DFT results

Crystal  Symmetry  System  Method  Remark  Result
CH3CH2C(ads) → CH3CHC(ads) + H(ads) on tetragonal MoSi2(110) (Mo/Si termination)  -  -  RPBE//rev-vdW-DF2  not checked against measurements  ΔE_rxn (species adsorbed separately) 0.50 eV
aluminum interstitial in amorphous Na2Si2O5  -  averaged over cells with only the lowest-energy site of each counted  DFT (r2SCAN)  not checked against measurements; a learned potential made the glass; charge or spin leaves the guest in some cells  ε(+1/0) − E_v 3.86 eV
AlN  -  As_Al center  hybrid DFT (HSE06)  a charge may not be stable; the host's gap may be too narrow  ε(-2/-4) − E_v 5.54 eV; E_c − ε(-2/-4) 0.06 eV
amorphous-phase ZrO2  -  one Ar atom, at the limiting aperture of a single model cell, centered 2.23 Å from the closest atom of the undeformed glass, with a nearest contact of 2.59 Å from diffusant Ar to network O  transition-state theory on r2SCAN+rVV10  not checked against measurements; a learned potential made the glass; bonds of the glass change; what the saddle joins is unconfirmed; the barrier is only a lower bound for its path; uncertain by an order of magnitude or more; a real film may be far more permeable  base-10 logarithm of the gas permeability of that cell in mol/(m·s·Pa) at 25 °C in the dilute limit -101.9; base-10 logarithm of the gas permeability of that cell in mol/(m·s·Pa) at 200 °C in the dilute limit -69.4; base-10 logarithm of the gas permeability of that cell in mol/(m·s·Pa) at 400 °C in the dilute limit -52.9
Al8Mo3  C2/m  Mo vacancy, the 4i Mo site, cell with β = 101°  PBEsol + dilute-defect thermodynamics  not checked against measurements  effective E_f of the defect in stoichiometric material at low T 1.89 eV
Σ77 (645)[11-2] symmetric tilt grain boundary in fcc Cu  -  -  r2SCAN + Landauer transport  this method missed its lab check  ASR (area-specific resistance) 0.197 fΩ m²; electron reflection coefficient R (mean) 18.0 %; G/A (Landauer) 0.9164 ×10¹⁵ S/m²
dehydrated a-SiO2 surface carrying free OH groups (1.4 per nm²) alongside strained, exposed Si atoms  -  O atom (in C5HF6O2; bonded to C) of reacted hexafluoroacetylacetone (enol) (split into C5HF6O2 (on Si) and H (on O)), adsorption density 0.69 nm⁻²  PBEsol ΔSCF on r2SCAN+rVV10 geometries  its lab check passed, but had no case like this; one small patch, and a learned potential made the glass; the surface is metastable, as it has a lower form; other products may be lower  O 1s core ionization energy (relative to the vacuum level of the surface with no adsorbate, calibrated using one experimental peak) 537.84 eV; oxygen 1s core-electron binding energy shift (ΔCEBE) from the same level in the substrate -0.34 eV
cyclo[CCHCHCHCH] adsorbed on N/Ti-terminated TiN(100)  -  -  r2SCAN+rVV10//rev-vdW-DF2  the same calculation in rev-vdW-DF2 missed its lab check  formation energy relative to CH4(g) and H2(g) 6.68 eV
α-AlF3(01-12) at its sixfold site  -  reaction Al* + 3 F* + 2 Hdmae(g) → Al vacancy + AlF(dmae)2(g) + 2 HF(g) (dmae = 2-dimethylaminoethoxide) at a top Al atom (originally bonded to 6 F), 1.92 nm² cell  rev-vdW-DF2//r2SCAN+rVV10  r2SCAN+rVV10 missed its lab check on which materials etch  overall reaction energy, normalised to the number of atoms removed 3.94 eV
gas-phase ion-pair formation e⁻ + Zr(CH2tBu)Cl3 → ZrCl3⁻ + CH2tBu⁺ (rearranged) + e⁻  -  -  r2SCAN-D4//ωB97X-D3(BJ)  not checked against measurements; a ground state's spin is unsure  thermochemical threshold at 0 K 7.91 eV
hydroxyl-terminated α-Al2O3(0001) at a bridging OH coverage of 15.3 nm⁻²  -  C atom (bonded to 2 F, and to O of the surface) of intact adsorbed CF2, adsorption density 0.73 nm⁻²  r2SCAN ΔSCF on r2SCAN+rVV10 geometries  not checked against measurements  C 1s core-level shift with respect to C bound to 2 F atoms in gaseous CF2 -5.10 eV; initial-state contribution to the C 1s core-level shift relative to C bonded to 2 F in gas-phase CF2 -2.45 eV; final-state contribution to the C 1s core-level shift relative to C bonded to 2 F in gas-phase CF2 -2.65 eV
diffusion of the Ni self-interstitial along the Σ7 (321)[-111] symmetric tilt grain boundary in CsCl-type NiAl  -  -  DFT (r2SCAN)  not checked against measurements  activation energy for migration along [-111] 0.55 eV
clean Ir(111) surface  -  N atom (in H3N2; bonded to 2 H and N, and to Ir of the surface) of the adsorbed product of the step N2H4 → NHNH2* + H* (N2H4 dissociates at a bond to H), adsorption density 0.98 nm⁻²  RPBE ΔSCF on r2SCAN+rVV10 geometries  the product may have lower forms  N 1s core-electron binding energy (CEBE) from E_F on a scale anchored to one measured line 400.78 eV
free-standing (001) slab of polar orthorhombic (Pca21) HfO2 with 6 cation layers  -  1 O²⁻ relocated to the positive face from the negative face for every 52 Å², 1 by 2 surface cell, polar direction parallel to c  r2SCAN+rVV10  not checked against measurements  polar displacement at the film center normalized to the bulk value (along the bulk polar direction) 110 %; in-plane polar displacement of cations relative to anions at the film centre (magnitude) 0.018 Å; polar shift of the cation sublattice against the anion sublattice at the slab center, toward the positive face 0.315 Å
fragmentation of surface-bound Mo(N(CH3)2)(NH2) into Mo(NH2) and N(CH3)2 adsorbates on Mo/N-terminated beta-Mo2N(001)  -  -  harmonic transition-state theory on rev-vdW-DF2  this method missed its lab check on barriers; the saddle has no imaginary mode on a rigid slab; an earlier saddle may be higher  log10 k_fwd (s⁻¹) at 200 °C 0.5; log10 k_fwd (s⁻¹) at 300 °C 2.6; log10 k_fwd (s⁻¹) at 400 °C 4.2; log10(k_rev/s⁻¹) at 300 °C, per site at unit coverages 11.0
the aqueous cleavage of the Si-N bond of Si(NH2)3-NHSiH3 (a cluster model of silicon nitride) by NH2OH (by its O)  -  3 further explicit waters, etchant at 1 mol/L, associative path  LC-ωPBE-D3(BJ)/SMD//B3LYP-D4  this method missed its lab check; the change with temperature is unreliable; ωB97M-V's Si-N barriers are far below those from measured etch rates  decadic logarithm of the Eyring–Polanyi rate per bond in s⁻¹ at 80 °C with etchant at 1 mol dm⁻³ 1.5
C(CH2CH3)CH2CH2CH2CH2 ring adsorbed on Ru(0001)  -  -  RPBE//rev-vdW-DF2  the same calculation in rev-vdW-DF2 missed its lab check; some starts fell apart, so it may be short-lived  formation energy relative to CH4(g) and H2(g) 7.26 eV
Mn substituting for Cu at the (101)[010] symmetric tilt grain boundary in θ-CuAl2  -  4.34 solute atoms per nm²  PBEsol + Landauer transport  the same calculation in r2SCAN missed its lab check on pure metals' clean boundaries; a lower structure of the clean boundary exists; the solute hardly binds there; the solute's site lies off the boundary plane; the functionals differ widely on the added resistance; what a magnetic solute adds depends strongly on the functional; the functionals differ on the solute's moment; may not be converged  ΔRA relative to the clean boundary 0.583 fΩ m²; ASR (area-specific resistance) 1.22 fΩ m²; electron reflection coefficient R (mean) 55.2 %; G/A (Landauer) 0.4527 ×10¹⁵ S/m²
transition state of the gas-phase ligand metathesis of TiF4 with SiH2Cl2 yielding TiHF3 and SiHCl2F  -  on the singlet surface  ωB97X-D3(BJ)  -  Si···F separation in the nascent bond 1.74 Å; MBO of the forming Si–F bond 0.74
the gas-phase dissociative ionization e⁻ + Ru(chd)(CO)3 → Ru(chd)(CO)2⁺ + CO + 2 e⁻  -  chd: 1,3-cyclohexadiene  PBE0-D3(BJ)//ωB97X-D3(BJ)  not checked against measurements  thermochemical threshold at 0 K 8.68 eV
gaseous BF2(OH2)  -  name: aquadifluoroboron  ωB97M-V//ωB97X-D3(BJ)  -  cation relaxation energy (E_relaxed − E_neutral geometry) -2.41 eV; negative of the anion's reorganization energy from the neutral geometry (anion fragments into a loose complex) -1.41 eV
amorphous In-Ga-Zn oxide (In:Ga:Zn = 2:1:2)  -  O atom (bonded to 2 In, 1 Ga and 1 Zn at 1.87 to 2.37 Å), defect-free, quenched sample 4  LAK on r2SCAN geometries  such values missed their lab check; a learned potential made the glass  C_Q (e²qQ/h) of ¹⁷O -2.51 MHz
the transition state of the gas-phase addition MoO2Br2 + CH4 → Mo(CH3O)(OH)Br2  -  singlet path  ωB97X-D3(BJ)  -  H···C separation in the bond undergoing cleavage 1.70 Å; Mayer bond order for the H-C bond being cleaved 0.27; H···O separation in the nascent bond 1.05 Å; MBO of the forming H–O bond 0.73; C···O separation in the nascent bond 1.95 Å; MBO of the forming C–O bond 0.47
CH3C(CH2)CH2 adsorbed on W(110)  -  -  RPBE//rev-vdW-DF2  the same calculation in rev-vdW-DF2 missed its lab check  formation energy relative to CH4(g) and H2(g) 3.02 eV